Cd2HgS2Se (P3m1); GLLB-SC; effective mass of electrons 0.07 m0
GeSi2O6 (C222), +0.5% axial strain in the [010] direction; DFT-PBE; mean atomic volume 15.1 A^3/atom
hafnium niobium carbide HfNb4C5 (R-3m); DFT-PBEsol; ρ 9.019 g/cc; mean nearest-neighbor separation 2.231 Å; unit cell dimension a 3.167 Å; c 38.80 Å; Nb-site bond length averaged over the 6 nearest neighbours 2.231 Å
zirconium orthogermanate (P-42_1m); DFT-PBE; heat of formation -2.43 eV atom⁻¹
potassium tin phosphide K4SnP2 (R-3m); DFT-PBEsol; heat of formation -0.15 eV atom⁻¹
CdZnSeTe (P3m1); DFT-PBE; mean atomic volume 29.6 A^3/atom
Zn4S3Te (Cm); HSE06@PBE; theoretical electronic band gap 1.78 eV
tin lead sulfide SnPbS4 (P3m1); r2SCAN+D3(BJ); heat of formation -0.36 eV atom⁻¹
In6PAs3Sb2 (P3m1), biaxially strained by -2.4% in the (0001) plane; DFT-PBE; strain perpendicular to the (0001) plane 1.391 %
Sr2Au3Sb3O8 (R32), using the Ba2Au3Sb3O8 cell parameters; DFT-PBE; mean nearest-neighbor separation 2.275 Å; Sr-site bond length averaged over the 8 nearest neighbours 2.790 Å
copper indium gallium oxide Cu2InGaO4 (Pmma); SevenNet-0+D3(BJ) (machine-learned potential); lowest zone-centre optic mode frequency (negative when imaginary) 31.61 cm-1
scandium indium nitride Sc3InN4 (P4/mmm), under uniaxial strain of +2% in the [100] direction, other dimensions fixed; PET-MAD-S 1.6 (machine-learned potential) (remark: without LO-TO splitting); highest optical phonon frequency at Γ 623 cm-1